{"formula": "cubic diamond (C)", "case": "substitutional silver, charge +1, spin 1, about C3v symmetry, nucleus: C with 3 C at 1.50 Å and 1 Ag at 1.90 Å, 3.03 Å from the atom with the most spin", "xc": "r²SCAN on HSE06 geometries", "remark": "in a test radical the isotropic part was over 25% off the all-electron value", "isotropic ¹³C hyperfine coupling constant [MHz]": -6.26, "dipolar ¹³C hyperfine coupling constant T (A∥ = a_iso + 2T) [MHz]": -3.56}
{"formula": "elementary step CH3CCHNCH3* → CH3NCHCCH2* + H* on the Al/Cu-terminated θ-CuAl2(101) surface", "xc": "r²SCAN+rVV10//rev-vdW-DF2", "remark": "not checked against measurements; the surface itself rearranges", "ΔE_rxn (species adsorbed separately) [eV]": 0.00}
{"formula": "unmodified aluminum (111)", "case": "ordered monolayer of the alcohol C12H26O (R-OH → RO* + ½ H2, R = dodecyl)", "xc": "r²SCAN+rVV10 on rev-vdW-DF2 geometries", "remark": "not checked against measurements; a thicker slab binds a little more weakly; a small difference, which magnifies errors", "grafting energy per additional molecule between grafting densities of 3.63 and 4.15 nm⁻² (negative = favourable) [eV]": -2.5, "grafting energy per additional molecule between grafting densities of 4.15 and 4.84 nm⁻² (negative = favourable) [eV]": -1.8}
{"formula": "a single Mn adatom at an A step (with a square microfacet) of Au(111)", "xc": "r²SCAN+rVV10", "first-neighbor distance to Au at the foot of the step [angstrom]": 2.61, "q_B at the foot of the step [e]": 0.99, "Hirshfeld spin moment, absolute value, at the step's foot [μB]": 4.63}
{"formula": "bare (0001)-oriented β-Si3N4 surface", "case": "C atom (in C11H22HfN3; bonded to 2 C and Hf, and to Si of the surface) of reacted HfCp(NMe2)3 (split into C11H22HfN3 (on N and Si) and H (on N)), coverage 0.67 × 10¹⁴ cm⁻²", "xc": "r²SCAN+rVV10", "remark": "the surface is metastable, as it has a lower form; other products may be lower", "d(C–C) [angstrom]": 1.43, "length of the C–Hf bond [angstrom]": 2.47, "carbon–silicon bond distance to the surface [angstrom]": 1.88, "height relative to the topmost heavy atom of the surface before adsorption [angstrom]": 1.5}
{"formula": "Langmuir–Hinshelwood step cyclo[CCCH2CHCCHCH2CH](a) + O(a) → cyclo[CCCHCH2CHCCHCH](a) + OH(a) over Pt(111)", "xc": "RPBE//rev-vdW-DF2", "activation energy relative to the separately adsorbed reactants [eV]": 1.54}
{"formula": "amorphous In-Zn oxide (In:Zn = 1:2)", "case": "Zn atom (bonded to 4 O; 2.50 Å from the defect) at interstitial H (charge -1; as a hydroxyl; nearest metals Zn at 2.4 Å, Zn at 2.5 Å, Zn at 2.5 Å, Zn at 2.5 Å and In at 3.1 Å)", "xc": "r2SCAN meta-GGA", "remark": "such values missed their lab check; a learned potential made the glass; it may ionize in a larger cell; metals trap two of the electrons, and in HSE06 such forms are almost never as stable as charge +1; includes a lasting rearrangement of the glass", "electric quadrupole interaction constant C_Q(⁶⁷Zn) [MHz]": 20.8, "electric field gradient asymmetry parameter": 0.38}
{"formula": "alpha-GaN", "case": "manganese–sulfur defect pair (Mn_Ga–S_N), total magnetic moment 3 μB for q = +2 and 4 μB for q = +1", "xc": "DD-r²SCAN", "remark": "the pair isn't bound at some charges", "configuration coordinate displacement ΔQ for the +2/+1 transition [amu^½ Å]": 1.56, "largest atomic displacement between the +2 and +1 charge states [angstrom]": 0.15}
{"formula": "a-Ta2O5 with surface OH (rearranged structure) after OH → Br exchange at 0.8 sites/nm²", "case": "A = 1.27 nm² per surface cell", "xc": "r²SCAN+rVV10", "remark": "from a provisional projection; one patch of a glass that a learned potential made; the starting surface has a lower form", "back-bond strength as mean ICOHP before modification, Ta–O bonds that stay intact at surface Ta bonding to 1 added Br [eV]": -6.15, "final-state average ICOHP of the unbroken back bonds to O of surface Ta atoms having 1 added Br neighbours [eV]": -6.36}
{"formula": "a-In-Ga-O (cation ratio In:Ga = 1:2)", "case": "O atom (neighbours Ga at 1.79 Å (which has 4 O), Ga at 1.87 Å (4 O), Ga at 2.08 Å (5 O)), quenched structure 4, no defects", "xc": "LAK ΔSCF on r²SCAN geometries", "remark": "not checked against measurements; a learned potential made the glass", "O 1s core-level binding energy shift relative to the O average in the defect-free film [eV]": -0.37}
{"formula": "luzonite Ga3AlAs4", "sg": "P-43m", "case": "Li on Al's site, an ordered alloy", "xc": "DD-RSH-CAM", "shortest Li–As bond length, q = -1 [angstrom]": 2.40, "Li off-site displacement, q = -1 [angstrom]": 0.02, "shortest Li–As bond length, q = -2 [angstrom]": 2.40, "Li off-site displacement, q = -2 [angstrom]": 0.01}
{"formula": "amorphous In-Zn oxide (In:Zn = 1:5)", "case": "Zn atom (bonded to 4 O at 1.94 to 2.11 Å), defect-free, quenched sample 5", "xc": "r2SCAN meta-GGA", "remark": "such values missed their lab check; a learned potential made the glass", "electric quadrupole interaction constant C_Q(⁶⁷Zn) [MHz]": -18.9, "electric field gradient asymmetry parameter": 0.57}
{"formula": "m-HfO2", "case": "silicon–yttrium defect pair (Si_Hf–Y_Hf), defect charge of -1", "xc": "r2SCAN meta-GGA", "remark": "such values missed their lab check, which had only other elements", "initial-state Hf 4f core-level binding energy shift relative to the pristine crystal for an atom 2.5 Å from the defect center [eV]": -0.09, "initial-state Hf 4f core-level binding energy shift relative to the pristine crystal for an atom 4.6 Å from the defect center [eV]": -0.43, "initial-state Hf 4f core-level binding energy shift relative to the pristine crystal for an atom 4.7 Å from the defect center [eV]": -0.01}
{"formula": "amorphous indium gallium zinc oxide with an atomic ratio of In:Ga:Zn = 3:2:1", "case": "O atom (bonded to 3 In and 2 Zn at 2.06 to 2.51 Å), quenched structure 6, no defects", "xc": "HSE06 on r²SCAN geometries", "remark": "such values missed their lab check; a learned potential made the glass; the sign means little, as η is near 1", "¹⁷O NMR quadrupolar coupling parameter C_Q [MHz]": 1.25}
{"formula": "Cl-passivated Ge(111), one Cl per top Ge, with 1.6 nm⁻² O added by adsorption", "case": "removal of one surface atom as GeCl(g), A = 1.25 nm² per surface cell", "xc": "rev-vdW-DF2//r²SCAN+rVV10", "remark": "not checked against measurements; a rebuilt layer, which a real surface needn't reach; an upper bound", "E_rem, lowest value among the sites found, any ligands sourced from the surface [eV]": 3.12}
{"formula": "CH2CCHC adsorbed on Ir(111) precovered with 3.9 O per nm²", "case": "1.03 nm² cell", "xc": "optB88-vdW//rev-vdW-DF2", "remark": "the same calculation in rev-vdW-DF2 missed its lab check on clean surfaces", "coverage-induced change in adsorption energy from the clean surface (positive if weaker) [eV]": 0.39}